Simulation summary

According to DFT (r2SCAN), cubic MgAl2O4 (space group Fd-3m) (spinel-type structure, tensile loading in the [111] direction, remaining stresses relaxed to zero) has a volume change at 15% tensile strain of 11.3 %, a volume change at 17.5% tensile strain of 14.0 %, a volume change at 20% tensile strain of 17.0 %, a volume change at 22.5% tensile strain of 19.9 % and a volume change at 25% tensile strain of 23.0 %.
At the DFT (r2SCAN) level, tetragonal NbAl3 (space group I4/mmm) (D0_22 structure, under negative hydrostatic pressure) shows a relative volume change at 12% mean linear strain of 40.5 %, a relative volume change at 14% mean linear strain of 48.1 %, a relative volume change at 16% mean linear strain of 56.1 %, a relative volume change at 18% mean linear strain of 64.2 % and a relative volume change at 20% mean linear strain of 72.7 %.
At the DFT (PBEsol) level, cubic CoFe (space group Pm-3m) (under uniaxial tension along [111], all other stress components relaxed) shows a volume change at 15% tensile strain of 7.8 % and a volume change at 17.5% tensile strain of 9.1 %.
At the DFT (r2SCAN) level, CdSe (space group F-43m) (in tension along [100], other stresses relaxed) (remark: past the first instability in r2SCAN) shows a volume change at 42.5% tensile strain of 11.0 %, a volume change at 45% tensile strain of 11.8 %, a volume change at 47.5% tensile strain of 11.7 %, a volume change at 50% tensile strain of 11.3 % and a volume change at 52.5% tensile strain of 8.1 %.
At the DFT (r2SCAN) level, cubic CdTe (space group F-43m) (fully relaxed (110)[001] shear deformation) shows a ΔV/V0 at shear strain γ = 1.4% of 0.0 %, a ΔV/V0 at shear strain γ = 3.5% of 0.0 %, a ΔV/V0 at shear strain γ = 7% of -0.1 %, a ΔV/V0 at shear strain γ = 10.5% of -0.3 %, a ΔV/V0 at shear strain γ = 14% of -0.6 % and a ΔV/V0 at shear strain γ = 17.5% of -1.0 %.
According to DFT (r2SCAN), orthorhombic IrSi (space group Pnma) (MnP-type, b < a < c, uniaxial tension along [001], all other stress components relaxed) has a volume change at 1% tensile strain of 0.1 %, a volume change at 2.5% tensile strain of 0.3 %, a volume change at 5% tensile strain of 0.6 %, a volume change at 7.5% tensile strain of 1.1 %, a volume change at 10% tensile strain of 1.6 % and a volume change at 12.5% tensile strain of 2.2 %.
At the DFT (r2SCAN) level, cubic BAs (space group F-43m) (one-dimensional strain normal to (110), laterally clamped) shows a volume change at 1.2% tensile strain of 1.2 %, a volume change at 3% tensile strain of 3.0 %, a volume change at 6% tensile strain of 6.0 %, a volume change at 9% tensile strain of 9.0 %, a volume change at 12% tensile strain of 12.0 % and a volume change at 15% tensile strain of 15.0 %.
According to DFT (r2SCAN), BeO (space group P63mc) (wurtzite structure, in shear on (0001) along [2-1-10], other stresses relaxed) has a ΔV/V0 at shear strain γ = 1.4% of 0.0 %, a ΔV/V0 at shear strain γ = 3.5% of 0.0 %, a ΔV/V0 at shear strain γ = 7% of 0.0 %, a ΔV/V0 at shear strain γ = 10.5% of 0.1 %, a ΔV/V0 at shear strain γ = 14% of 0.1 % and a ΔV/V0 at shear strain γ = 17.5% of 0.1 %.
According to DFT (r2SCAN), cubic CoAl (space group Pm-3m) ([001] shear on (110) at fixed hydrostatic p = 8 GPa, other σij relaxed, σ and ε taken with respect to the unsheared state at p) (remark: run without spin, though a magnetic state lies lower at the highest stress) has a ΔV/V0 at shear strain γ = 1.4% of 0.0 %, a ΔV/V0 at shear strain γ = 3.5% of 0.1 %, a ΔV/V0 at shear strain γ = 7% of 0.4 %, a ΔV/V0 at shear strain γ = 10.5% of 0.8 %, a ΔV/V0 at shear strain γ = 14% of 1.4 % and a ΔV/V0 at shear strain γ = 17.5% of 2.0 %.
At the DFT (r2SCAN) level, cubic NbN (space group Fm-3m) (fully relaxed (111)[-1-12] shear deformation) (remark: in r2SCAN the structure is unstable, or nearly so, even before it's strained) shows a ΔV/V0 at shear strain γ = 21% of 1.8 %, a ΔV/V0 at shear strain γ = 24.5% of 2.2 %, a ΔV/V0 at shear strain γ = 28% of 2.9 %, a ΔV/V0 at shear strain γ = 29.9% of 3.4 %, a ΔV/V0 at shear strain γ = 31.5% of 3.8 % and a ΔV/V0 at shear strain γ = 33.2% of 4.5 %.
According to DFT (r2SCAN), Ru (space group Fm-3m) (under a constant hydrostatic pressure of 4 GPa, in tension along [100], other stresses relaxed, stress and strain counted from the hydrostatic state) has a volume change at 1% tensile strain of 0.3 %, a volume change at 2.5% tensile strain of 0.9 % and a volume change at 5% tensile strain of 1.9 %.
At the DFT (r2SCAN) level, an ordered alloy with Si substituting for 1 of 8 As atoms in GaAs (space group F-43m) (cell formula Ga8As7Si, SG F-43m, charge 0, shear plane (111), shear direction [11-2], other σij = 0) shows a ΔV/V0 at shear strain γ = 1.4% of 0.0 %, a ΔV/V0 at shear strain γ = 3.5% of 0.0 %, a ΔV/V0 at shear strain γ = 7% of -0.1 %, a ΔV/V0 at shear strain γ = 10.5% of -0.2 %, a ΔV/V0 at shear strain γ = 14% of -0.4 % and a ΔV/V0 at shear strain γ = 17.5% of -0.6 %.
At the DFT (r2SCAN) level, cubic GaN (space group F-43m) (fully relaxed (111)[1-10] shear deformation) shows a ΔV/V0 at shear strain γ = 21% of -1.6 %, a ΔV/V0 at shear strain γ = 24.5% of -2.2 %, a ΔV/V0 at shear strain γ = 28% of -3.0 %, a ΔV/V0 at shear strain γ = 31.5% of -3.8 %, a ΔV/V0 at shear strain γ = 35% of -4.6 % and a ΔV/V0 at shear strain γ = 36.5% of -5.0 %.